a-In-Ga-O (cation ratio In:Ga = 1:2), O atom (bonded to 2 Ga at 1.80 to 1.99 Å), defect-free, quenched sample 5 by r2SCAN (remark: such values missed their lab check; a learned potential made the glass) -> oxygen-17 quadrupolar coupling C_Q 5.67 MHz, EFG asymmetry parameter η 0.59
cubic diamond (C), selenium on a lattice site, charge +1, spin 1/2, about Cs symmetry, nucleus: Se with 4 C at 1.79 to 1.84 Å, part of the defect and with the most spin by DD-PBE0 on HSE06 geometries (remark: the isotropic part lacks core polarization) -> isotropic ⁷⁷Se hyperfine coupling constant 1557 MHz, anisotropic ⁷⁷Se hyperfine coupling constant b (A∥ = a + 2b) 144 MHz
amorphous Ga-Zn oxide (Ga:Zn = 1:5), O atom (of a hydroxyl; neighbours Zn at 1.98 Å (which has 4 O), Ga at 2.04 Å (5 O); H at 0.970 Å; 0.97 Å from the defect) at interstitial H (charge -1; as a hydroxyl; nearest metals Zn at 2.4 Å, Zn at 2.4 Å, Zn at 2.5 Å, Ga at 2.6 Å and Zn at 2.8 Å) by HSE06 ΔSCF on r2SCAN geometries (remark: a learned potential made the glass; metals trap two of the electrons, and in HSE06 such forms are almost never as stable as charge +1; without the cell's charged background, about 0.2 eV higher per unit of positive charge) -> O 1s core-level shift (CLS) from the mean O binding energy in the pristine film 1.02 eV
uncovered InAs(110), band of the As-Si stretch of Si bonded to As and three C (one mode per cell) at the reacting site after the step SiMe3(NMe2) → SiMe3* + NMe2*, 1.6 nm² cell by PBEsol (remark: the product may have lower forms) -> band position (harmonic approximation) 330 cm-1
reaction of Ga(CH₃O)F₂ with CH₃OH to form Ga(CH₃O)₂F and HF in the gas phase by ωB97X-D3(BJ) -> d(Ga-F) for the reacting bond of reactant 1 1.73 Å, Mayer bond index for the Ga-F bond that reacts in the first reactant 1.04, first reactant's Hirshfeld charge on gallium 0.77 e, H–O bond length (reacting bond, second reactant) 0.96 Å, Mayer bond order of the reacting H-O bond in the second reactant 0.98
the reaction Zr(N(CH3)2)3(Cp)* → Zr(cyclo[CCHCHCHCH])(N(CH3)2)3* + H* on Al-terminated D023-ZrAl3(110) by RPBE//rev-vdW-DF2 (remark: this method puts whole depositions too far uphill) -> ΔE of reaction with adsorbates at infinite separation -0.34 eV
a-In-Zn-O (cation ratio In:Zn = 2:1), O atom (bonded to 1 In and 3 Zn; 1.90 Å from the defect) at interstitial H (charge +1; as a hydroxyl; nearest metals Zn at 2.4 Å, Zn at 2.5 Å, In at 2.6 Å, Zn at 2.6 Å and Zn at 3.0 Å) by HSE06 on r2SCAN geometries (remark: such values missed their lab check; a learned potential made the glass) -> oxygen-17 quadrupolar coupling C_Q 2.27 MHz
ZrHfO₄ (space group Pc), complex of tungsten on the hafnium site and silicon on the hafnium site, polar orthorhombic phase, Hf and Zr in alternate (001) planes, charge +2, atom: W with 7 O at 1.85 to 2.25 Å, part of the defect by PBEsol ΔSCF on r2SCAN geometries (remark: such values missed their lab check, which had only other elements) -> W 4f core-level shift with respect to W_Hf in the +2 charge state -0.23 eV
clean Ag(111), ordered monolayer of the phosphonic acid C12H24F3O3P (R-PO(OH)2 → RPO3H* + ½ H2, R = 12,12,12-trifluorododecyl) by rev-vdW-DF2 (remark: this kind of calculation missed its lab check) -> coverage Γ of lowest E per molecule (tested at 3.47, 3.97 and 4.63) 3.97 molecules/nm²
F/NH-terminated β-Si₃N₄(0001) (6.0 F/nm², 6.0 NH/nm²) after adsorption of 1.3 HF/nm², reaction HF(g) → HF(surface, split or whole), 1.50 nm² cell by RPBE//r2SCAN+rVV10 (remark: not checked against measurements; a rebuilt layer, which a real surface needn't reach) -> avg. reaction energy, zero to current coverage -0.59 eV, ΔEr averaged over the coverage interval starting at 0.7 nm⁻² and ending at this coverage -1.16 eV
TiO₂:Pb,H (rutile, 1 Pb_Ti + 2 H_i in 16 f.u.), lowest arrangement found, stress-free, space group P1, the ideal rutile cell's axes a ≤ b by LDA (remark: the same calculation in PBEsol on the r2SCAN+rVV10 structure missed its lab check; the rutile cell can't hold a distortion that may lower it; the gap is narrow, which makes responses unsure) -> high-frequency dielectric constant along a 7.59, b-axis optical permittivity 7.72, electronic (ion-clamped) permittivity along c 8.51
amorphous In-Ga oxide (In:Ga = 3:1), O atom (neighbours In at 2.06 Å (which has 5 O), In at 2.14 Å (5 O), In at 2.36 Å (6 O), In at 2.42 Å (6 O); 3.62 Å from the defect) at an O vacancy (charge +2; the missing O was bonded to 4 In; nearest metals In at 2.1 Å, In at 2.2 Å, In at 2.4 Å, In at 2.6 Å and In at 3.5 Å), 1 eV broadening, energy scale calibrated to ZnO's measured peak by r2SCAN with a full core hole (remark: such values missed their lab check; a learned potential made the glass; the structure isn't a minimum in HSE06) -> oxygen K-edge XAS onset (0.25 Mb cross-section threshold) 531.43 eV, center of gravity of the O K-edge absorption from 528 to 548 eV 538.12 eV, position of the 1st of 4 absorption peaks at the O K edge 533.1 eV, O K-edge absorption peak energy (2nd of 4 peaks) 536.1 eV, O K-edge photoabsorption peak location (no. 3 of 4) 538.7 eV, O K-edge XANES peak energy (peak 4 of 4) 545.6 eV
second transition state of water attack on the SiO₂ model cluster Si(OSiH₃)F₂-OSiH₃ in aqueous solution (Si–O cleavage pathway), 4 further explicit waters, in pure water, associative path; at this point: H transfer by ωB97M-V/SMD//B3LYP-D4 -> WBI(Si–O_leaving) 0.70, IAO charge on the central Si atom 1.95 e, q_IAO(leaving O) -1.01 e
MFM capacitor at V = 0 (film: Pca21 Hf₀.₅Zr₀.₅O₂ (001), both electrodes: W (110)), 8 cation planes thick, ordered alloy, bcc W strained to fit the film, abrupt single-domain model, polarization counted from cubic fluorite, with 1/2 N added for each outermost cation at its top interface, at the top electrode by LDA on r2SCAN+rVV10 geometries (remark: the same calculation in r2SCAN+rVV10 missed its lab check; includes any change in the interface's bonding) -> n-type Schottky barrier for P away from the electrode relative to P toward it -0.21 eV
a-Ga-Zn-O (cation ratio Ga:Zn = 5:1), Ga atom (bonded to 4 O; 3.33 Å from the defect) at an O vacancy (charge +2; the missing O was bonded to 3 Ga; nearest metals Ga at 2.0 Å, Ga at 2.1 Å, Ga at 2.7 Å, Ga at 2.9 Å and Ga at 3.3 Å) by r2SCAN (remark: not checked against measurements; a learned potential made the glass; includes a lasting rearrangement of the glass; without the cell's charged background, about 0.2 eV higher per unit of positive charge; with the core hole its sign may differ) -> initial-state chemical shift of the Ga 1s binding energy from its mean in the defect-free film 0.47 eV, initial-state ΔBE(Ga 1s) vs. the same atom without the defect 0.08 eV
the aqueous cleavage of the Si-C bond of Si(OH)F2-CH2SiH3 (a cluster model of SiC or SiCO) by NH2O⁻, 3 further explicit waters, etchant at 1 mol/L, associative path by LC-ωPBE-D3(BJ)/SMD//B3LYP-D4 (remark: this method missed its lab check) -> ΔG‡ at 25 °C (maximum rise in G from the reactants or any prior on- or off-path minimum) 119.9 kJ/mol, log10 of the pseudo-first-order Eyring rate constant per bond in s⁻¹ at 25 °C and 1 mol/L etchant -8.2
GaInZnO₄ (space group R3m), iridium on the indium site, ordered model, neutral by HSE06 -> Ir self-force constant along the softest principal axis 31.2 eV/Å², intermediate principal value of the onsite force-constant tensor Φii of the iridium atom 37.4 eV/Å², on-site force constant of Ir along the stiffest direction 37.4 eV/Å²
wurtzite GaN with Ca on 12.5% of the cation sites and Sn on 12.5% of the cation sites, stress-free, one quasi-random Ga36Ca6Sn6N48 cell, lowest unconstrained path found for polarization reversal in 48 formula units by r2SCAN (remark: not checked against measurements) -> ferroelectric switching energy barrier 79.6 meV per formula unit
clean (110) surface of GaAs, O atom (bonded to C and Si, and to Ga of the surface; one of 2 alike) of intact adsorbed Si(OEt)4, coverage 0.74 per nm² by r2SCAN ΔSCF on r2SCAN+rVV10 geometries (remark: not checked against measurements) -> ΔEB(O 1s) relative to O bound to C and Si in gaseous Si(OC₂H₅)₄ 0.50 eV, initial-state part of the O 1s shift (relative to O bonded to C and Si in gaseous Si(OEt)4) 2.46 eV, final-state (screening) part of the O 1s shift (relative to O bonded to C and Si in gaseous Si(OEt)4) -1.96 eV
gas-phase ligand exchange TaCp(CO)4 + AlH3 → TaH(CO)4 + AlH2Cp by r2SCAN-D4//ωB97X-D3(BJ) (remark: not checked against measurements) -> H(TS) − ΣH(isolated starting reactants) at 298 K for step 1 of 2 on the singlet path 56.8 kJ/mol
2H-WSe₂, complex of a vacant selenium site and niobium on the tungsten site, 2H polytype, at the measured lattice, charge -1, atom: Se with 2 W at 2.50 Å and 1 Nb at 2.54 Å, 2.5 Å from the defect by r2SCAN -> Se Bader charge q (ground state) -0.61 e, shift in the QTAIM atomic charge of Se from its value in the defect-free crystal -0.07 e
CaF₂(111) surface, top Ca atom (originally bonded to 7 F) carrying 2 CO, 1.52 nm² cell by r2SCAN+rVV10 (remark: a state may be metastable) -> Bader charge q of the calcium atom 1.64 e, total Bader charge of the ligands -0.04 e, Ca atom outward displacement 1.55 Å, d_min(Ca–surface) 2.09 Å, CN of Ca to the surface (remaining bonds, excluding ligands) 4
amorphous Al₂O₃/amorphous InGa₃Zn₂O₈ heterostructure, O atom (bonded to 3 Al at 1.78 to 1.95 Å and 1 Zn at 2.01 Å; 1.1 Å into the amorphous Al2O3 from the interface) in a stack by HSE06 ΔSCF (remark: atoms' shifts narrowly missed their lab check; one small model of the interface) -> O 1s chemical shift from the average binding energy in the bulk-like region of the amorphous Al₂O₃ 0.48 eV
H-covered InN(0001)-(2×2) surface with N adatoms, reaction Zn(C2H5)2(g) + H* → ZnC2H5* + C2H6(g) (exchange with a surface group; the molecule's C atom bonds to the surface group's H atom, and the rest of the molecule stays on the surface) at a surface N adatom, 1.30 nm² cell by r2SCAN+rVV10 (remark: not checked against measurements) -> energy of adsorption before reaction, with negative values for bound states -0.97 eV, reaction energy ΔE, separated reactants → separated products -0.98 eV, energy of reaction from isolated reactants to adsorbed products, before any product desorbs -1.34 eV, energy required to desorb the gaseous product 0.35 eV
lone Sn atom adsorbed on Cl-covered Si(100)-2×1 (two Cl per dimer, one on each Si atom) by transition-state theory on r2SCAN+rVV10 (remark: this method missed its lab check on barriers; the adatom is metastable, as it's lower once it enters or rearranges the surface; may depend on the cell and k-mesh) -> single-path hopping rate in the second most favourable direction at 25 °C 0.33 s⁻¹, single-path hopping rate in the second most favourable direction at 100 °C 120 s⁻¹, single-path hopping rate in the second most favourable direction at 250 °C 94000 s⁻¹, single-path hopping rate in the second most favourable direction at 400 °C 3.9e+06 s⁻¹
a 4-layer stack of GaS in AbbA BccB CaaC BccB stacking, sites lettered from the bottom, anions in capitals by LDA (remark: not checked against measurements) -> Δz between the facing atomic planes of layers 1 and 2 (bottom layer = 1) 3.016 Å, Δz between the facing atomic planes of layers 2 and 3 (bottom layer = 1) 3.013 Å, Δz between the facing atomic planes of layers 3 and 4 (bottom layer = 1) 3.016 Å
Ge–Ge bond cleavage by water in the Ge cluster model Ge(GeH₃)(OH)₂-GeH₃ in the aqueous phase, 4 further explicit waters, in pure water, associative path by ωB97M-V/SMD//B3LYP-D4 (remark: this method missed its lab check; ωB97M-V's barriers for Ge and SiGe are far above those from measured etch rates) -> electronic part (gas phase) of the Gibbs activation barrier at 25 °C 68.9 kJ/mol, contribution of implicit solvation to the free energy of activation at 25 °C -0.1 kJ/mol, vibrational zero-point term in the activation Gibbs energy at T = 25 °C 8.9 kJ/mol, thermal enthalpy term ΔH‡_therm of the Gibbs energy of activation at 25 °C -5.7 kJ/mol, -TΔS term in the Gibbs free energy barrier at 25 °C 62.1 kJ/mol
the reaction AlH(CH3)Cl* → AlHCl* + CH3* on Al/Ru-terminated RuAl(110) by r2SCAN+rVV10//rev-vdW-DF2 (remark: the same calculation in rev-vdW-DF2 missed its lab check; only an estimate, as no saddle converged; the slab's lower magnetic state isn't used) -> ETS − EIS, with the adsorbed reactant as initial state 0.20 eV, transition-state energy relative to the gas-phase reactant -3.08 eV
amorphous In-Ga-Zn oxide (In:Ga:Zn = 1:4:1), Ga atom (bonded to 5 O; 2.55 Å from the defect) at interstitial H (charge +1; as a hydroxyl; nearest metals Zn at 2.5 Å, Ga at 2.6 Å, In at 2.6 Å, Ga at 2.8 Å and Ga at 2.8 Å) by r2SCAN (remark: such values missed their lab check; a learned potential made the glass; includes a lasting rearrangement of the glass) -> ⁷¹Ga quadrupole coupling constant (C_Q) 25.1 MHz, EFG asymmetry parameter η 0.66
one excess La atom in hydrogenated a-SiCN at 21 at.% H, mean over cells' lowest sites by r2SCAN+rVV10 on r2SCAN geometries (remark: not checked against measurements; the glass is a bond-switching model; the guest binds to a flaw of the glass in some cells) -> (0/+) charge transition level above the VBM 2.15 eV
Mg_1 on Pd(100) by RPBE (remark: the same calculation in r2SCAN+rVV10 missed its lab check on metal adatoms; the slab's magnetism may be an artefact) -> adatom adsorption energy E_ads (gas-phase atom as zero, negative if bound) -2.632 eV
bare monoclinic HfO2(001), surface Hf atom (bonded to 4 O, and to Cl of the adsorbate; 0.8 Å below the adsorbate-free surface's top heavy atom) beside reacted Cl2 (split into Cl (on Hf) and Cl (on O)), coverage 0.95 per nm² by PBEsol ΔSCF on r2SCAN+rVV10 geometries (remark: its lab check passed, but had no case like this; the surface is metastable, as it has a lower form; other products may be lower; less sure for a transition metal in a compound) -> Hf 4f7/2 core-level shift with respect to the substrate line -0.03 eV